Calculated properties

At the PBE+D3(BJ) level, InGaSeS (P3m1) (3 GPa) shows a volume change of -7.312 %.